LDA gives MoWGeSi3 (P4mm) (+3.6% biaxial strain in the (001) plane, other dimensions held) an average DOS within approximately ±0.4 eV of the Fermi level of 0.146 states/eV per atom, an energy difference ΔE with respect to the unstrained lattice of 54.13 meV/atom and a direction-averaged in-plane stress σip (positive for tension) of 16.38 GPa.
GGA-PBE gives Pt3TiSSe7 (Pm) (at 3 GPa) (remark: doubtful) an average DOS within approximately ±0.4 eV of the Fermi level of 0.251 states/eV per atom.
GGA-PBE gives HfZr3Se8 (R-3m) (remark: doubtful) an average DOS within approximately ±0.4 eV of the Fermi level of 0.324 states/eV per atom.
GGA-PBEsol gives NiCo3Si8 (Pmmm) an average DOS within approximately ±0.4 eV of the Fermi level of 0.276 states/eV per atom.
GGA-PBEsol predicts that In2Ga3AlP6 (Cm) (at 3 GPa) (remark: doubtful: the average over energy may be far from the value at the Fermi level itself, and can even change the other way) has an average DOS within approximately ±0.4 eV of the Fermi level of 0.286 states/eV per atom.
GGA-PBEsol predicts that W3Mo5N8 (P-3m1) (at 12 GPa) has an average DOS within approximately ±0.4 eV of the Fermi level of 0.358 states/eV per atom.
LDA predicts that MnCd3O4 (Pm-3m) has an average DOS within approximately ±0.4 eV of the Fermi level of 0.078 states/eV per atom and a maximum atom-resolved spin moment of 4.151 Bohr magnetons.
LAK gives NbSiC2 (P3m1) an average DOS within approximately ±0.4 eV of the Fermi level of 0.197 states/eV per atom.
LDA predicts that Pt6Li6Zn2SnGe (Fmm2) has an average DOS within approximately ±0.4 eV of the Fermi level of 0.394 states/eV per atom.
r²SCAN predicts that HfTiOs2As2 (Amm2) (+1% biaxial strain in the (100) plane) (remark: doubtful: the average over energy may be far from the value at the Fermi level itself, and can even change the other way) has an average DOS within approximately ±0.4 eV of the Fermi level of 0.537 states/eV per atom.
SCAN gives TaHfC2 (P2/m) (P4/mmm order) an average DOS within approximately ±0.4 eV of the Fermi level of 0.248 states/eV per atom.
optB86b-vdW predicts that CoPtNi6Si8 (Pm) (at 10 GPa) has an average DOS within approximately ±0.4 eV of the Fermi level of 0.259 states/eV per atom.
GGA-PBE predicts that PbSi2Ge3 (I-4m2) (I-4m2 order) has an average DOS within approximately ±0.4 eV of the Fermi level of 0.134 states/eV per atom.
GGA-PBE predicts that beta-pyrochlore W2CsO6 (+1% biaxial strain in the (001) plane) (remark: doubtful: the average over energy may be far from the value at the Fermi level itself, and can even change the other way) has an average DOS within approximately ±0.4 eV of the Fermi level of 0.506 states/eV per atom.
PBE+D3(BJ) gives NbW2MoS8 (Pmm2) an average DOS within approximately ±0.4 eV of the Fermi level of 0.228 states/eV per atom, a G_VRH of 42.78 GPa, a Hill-averaged Young's modulus of 104.5 GPa and a νH of 0.222.
LDA predicts that GaScBAs3 (P63mc) has an average DOS within approximately ±0.4 eV of the Fermi level of 0.471 states/eV per atom.